Computed values

amorphous InGaZnO4 of low density (5.24 g/cm³), O atom (neighbours Ga at 1.93 Å (which has 5 O), Ga at 1.97 Å (4 O), Zn at 2.05 Å (5 O), In at 2.19 Å (5 O)), defect-free, quenched sample 1, 1 eV broadening, energy scale calibrated to ZnO's measured peak by r2SCAN with a full core hole (remark: not checked against measurements; a learned potential made the glass) → peak cross-section of the O K-edge absorption (1st of 2 peaks) 1.01 Mb, peak cross-section of the O K-edge absorption (2nd of 2 peaks) 1.52 Mb
non-crystalline In-Zn oxide of metal composition In:Zn = 1:3, O atom (of a hydroxyl; neighbours Zn at 2.01 Å (which has 4 O), In at 2.10 Å (5 O), In at 2.54 Å (6 O); H at 0.997 Å; 1.0 Å from the defect) at interstitial H (charge +1; as a hydroxyl; nearest metals Zn at 2.3 Å, Zn at 2.5 Å, In at 2.8 Å, In at 2.8 Å and In at 3.0 Å), broadening of 1 eV, energy axis shifted so the ZnO peak matches experiment by r2SCAN with a full core hole (remark: not checked against measurements; a learned potential made the glass; includes a lasting rearrangement of the glass) → peak cross-section of the O K-edge absorption (1st of 2 peaks) 1.34 Mb, peak cross-section of the O K-edge absorption (2nd of 2 peaks) 0.74 Mb
non-crystalline In-Ga oxide of metal composition In:Ga = 1:5, O atom (neighbours Ga at 1.82 Å (which has 5 O), In at 2.07 Å (5 O), In at 2.08 Å (6 O)), pristine structure from quench run 5, 1 eV line broadening, absolute energy scale set by the measured peak of ZnO by LAK with a full core hole on r2SCAN geometries (remark: not checked against measurements; a learned potential made the glass) → peak cross-section of the O K-edge absorption (1st of 3 peaks) 1.02 Mb, peak cross-section of the O K-edge absorption (2nd of 3 peaks) 0.79 Mb, peak cross-section of the O K-edge absorption (3rd of 3 peaks) 0.73 Mb
amorphous In-Ga-Zn oxide (In:Ga:Zn = 2:1:3), O atom (neighbours Zn at 1.96 Å (which has 4 O), Zn at 1.98 Å (4 O), In at 2.08 Å (5 O), In at 2.51 Å (6 O)), defect-free, quenched sample 2, 1 eV broadening, energy scale calibrated to ZnO's measured peak by LAK with a full core hole on r2SCAN geometries (remark: not checked against measurements; a learned potential made the glass) → peak cross-section of the O K-edge absorption (1st of 3 peaks) 0.94 Mb, peak cross-section of the O K-edge absorption (2nd of 3 peaks) 0.85 Mb, peak cross-section of the O K-edge absorption (3rd of 3 peaks) 0.38 Mb
non-crystalline Ga-Zn oxide of metal composition Ga:Zn = 5:1, O atom (neighbours Ga at 1.78 Å (which has 4 O), Zn at 1.95 Å (5 O), Zn at 1.97 Å (4 O); 3.54 Å from the defect) at an O vacancy (charge 0; the missing O was bonded to 3 Ga and 1 Zn; nearest metals Ga at 1.6 Å, Ga at 1.8 Å, Ga at 2.1 Å, Zn at 2.7 Å and Ga at 3.5 Å), broadening of 1 eV, energy axis shifted so the ZnO peak matches experiment by r2SCAN with a full core hole (remark: not checked against measurements; a learned potential made the glass) → peak cross-section of the O K-edge absorption (1st of 3 peaks) 0.89 Mb, peak cross-section of the O K-edge absorption (2nd of 3 peaks) 0.82 Mb, peak cross-section of the O K-edge absorption (3rd of 3 peaks) 0.41 Mb
amorphous In-Ga oxide (In:Ga = 2:1), O atom (neighbours Ga at 2.01 Å (which has 5 O), In at 2.14 Å (5 O), In at 2.15 Å (6 O), In at 2.37 Å (6 O)), defect-free, quenched sample 4, 1 eV broadening, energy scale calibrated to ZnO's measured peak by r2SCAN with half a core hole (remark: not checked against measurements; a learned potential made the glass) → peak cross-section of the O K-edge absorption (1st of 3 peaks) 1.10 Mb, peak cross-section of the O K-edge absorption (2nd of 3 peaks) 0.71 Mb, peak cross-section of the O K-edge absorption (3rd of 3 peaks) 0.93 Mb
non-crystalline In-Ga oxide of metal composition In:Ga = 1:2, O atom (neighbours Ga at 1.88 Å (which has 5 O), Ga at 2.08 Å (5 O), In at 2.17 Å (5 O), In at 2.34 Å (5 O); 1.56 Å from the defect) at an O vacancy (charge +2; the missing O was bonded to 2 In and 1 Ga; nearest metals Ga at 2.0 Å, In at 2.1 Å, In at 2.5 Å, In at 3.0 Å and In at 3.2 Å), broadening of 1 eV, energy axis shifted so the ZnO peak matches experiment by r2SCAN with a full core hole (remark: not checked against measurements; a learned potential made the glass) → peak cross-section of the O K-edge absorption (1st of 3 peaks) 1.30 Mb, peak cross-section of the O K-edge absorption (2nd of 3 peaks) 0.71 Mb, peak cross-section of the O K-edge absorption (3rd of 3 peaks) 0.36 Mb
amorphous indium gallium zinc oxide with an atomic ratio of In:Ga:Zn = 1:3:2, O atom (neighbours Ga at 1.86 Å (which has 4 O), Ga at 1.91 Å (4 O), Ga at 1.93 Å (4 O)), pristine structure from quench run 5, 1 eV line broadening, absolute energy scale set by the measured peak of ZnO by r2SCAN with a full core hole (remark: not checked against measurements; a learned potential made the glass) → peak cross-section of the O K-edge absorption (1st of 3 peaks) 1.26 Mb, peak cross-section of the O K-edge absorption (2nd of 3 peaks) 1.11 Mb, peak cross-section of the O K-edge absorption (3rd of 3 peaks) 0.37 Mb